At the LDA level, N_O (site 6 of 8) in ordered Mg0.25Cd0.5Zn0.25O (No. 8) (12.5% N) shows a theoretical E_LUMO − E_HOMO of 0.000 eV.
At the DD-r2SCANH level, neutral N_i in ordered Sc0.5In0.5N (No. 15) (32-atom cell) shows a theoretical E_LUMO − E_HOMO of 1.042 eV, a net spin magnetic moment per cell of 1 μB and a largest local spin magnetic moment μ_spin of 0.208 μB.